DFT results

formula	case	theory	remark	offset ΔQ of the potential energy minima in the configuration coordinate diagram, 0/-1 [amu^½ Å]
interstitial H atom near the interface of Al0.25Ga0.75As strained in-plane to GaAs(001)	5.7 Å into the GaAs from interface 1, bonded to 1 As + 1 Ga at charge +1, bonded to 1 Ga at charge -1	DFT-HSE06	one site in one model; a metastable level; its depth differs with its charge; this method missed its lab check; includes rebonding	10.7